DFT results

GaAlN2O8 (space group C2), +1.6% biaxial strain in the (001) plane by HSE06@PBE => calculated smallest direct gap 6.192 eV
AlYSc2O6 (space group P-6m2, No. 187) by PBEsol => formation energy -3.3 eV/atom
TiMnCl6, atomically thin sheet, -1.2% equibiaxial in-plane strain by PBE => net magnetic moment 0.6 μB/atom
RbAu3S2 (space group C2/m) by MACE-MPA-0 (machine-learned potential) (remark: without LO-TO splitting) => highest zone-center phonon frequency 353 cm-1
GaInO3 (space group R3c, No. 161) by PBE => calculated band gap 1.4 eV; vs experimental value: GaInO3 (β-Ga2O3 type, C2/m): band gap = 3.3 eV (approximate)
HgCd5Se3Te3 (space group Cm, No. 8) by Stillinger-Weber (force field) => volume 31 Å³/atom
anatase-type ZrO2 (space group I41/amd) by PBE0@PBE => calculated band gap 6.6 eV; vs experimental value: ZrO2 (phase not stated): band gap = 5.8 eV (gate oxide)
ordered ZnS0.6Se0.4 (space group Cm, No. 8), under uniaxial strain of +1% in the [001] direction by LDA => hole mass (harmonic mean over directions) 0.275 m_e
PdNiSi (space group F-43m) by LDA (remark: without LO-TO splitting) => highest zone-center phonon frequency 300 cm-1
CuTi (space group P6_3/mmc, No. 194) by r²SCAN => net magnetic moment 0.6 μB/atom
Hf5C2N3 (space group R-3m) by MACE-MPA-0 (machine-learned potential) => volume 12 Å³/atom
CdAlInO4 (space group R3m, No. 160) by PBE (remark: without LO-TO splitting) => highest zone-center phonon frequency 645 cm-1
Ni2PtPdO4 (space group C2/m, No. 12), +1.2% equibiaxial strain in (100) by LDA => density of states within about 0.2 eV of the Fermi level 0.683 states/eV per atom, energy relative to the unstrained cell 2.912 meV/atom, mean in-plane stress, positive in tension 4.037 GPa
Ga5InAs6 (space group Cm, No. 8) by PET-MAD-S 1.6 (machine-learned potential) => volume 24 Å³/atom
ordered AlSe0.25S0.75 (space group Pm, No. 6) by PBEsol => mean electron effective mass 0.94 m_e
InN by B3PW91 => calculated smallest direct gap 1.089 eV; vs experimental value: band gap = 0.7 eV (300 K, direct)
BiLi7O6 (space group R3, No. 146) by PET-OMAD-S (machine-learned potential) => elastic constant C44 61.18 GPa, Poisson's ratio (Hill average) 0.218, longitudinal speed of sound in a polycrystal 6.079 km/s, transverse speed of sound in a polycrystal 3.651 km/s, elastic Debye temperature 561.3 K
LuScO3 (space group P3m1, No. 156) by PBEsol (remark: doubtful) => hole mass (harmonic mean over directions) 0.774 m_e
InSbNi2O6 (space group R3, No. 146) by PBE+U => calculated band gap 1.2 eV
Cu2PtCo (space group Cmmm, No. 65), at the lattice parameters of CoNiCu2 by LDA (VWN) => net magnetic moment 0.4 μB/atom
Zn2MgS3 (space group Cc, No. 9), sheared by +3.6% between the [001] and [010] axes by PBEsol => hole mass (harmonic mean over directions) 0.452 m_e
PbLi2PAs (space group P4mm, No. 99) by PET-OMAD-S (machine-learned potential) (remark: without LO-TO splitting) => highest zone-center phonon frequency 414 cm-1
AlYLa2O6 (space group P4/mmm, No. 123) by LAK => calculated band gap 2.4 eV
ordered SnCdSe0.5Te1.5 (space group Pmm2, No. 25), under uniaxial strain of -1.2% in the [001] direction by rev-vdW-DF2 => calculated band gap 0.0 eV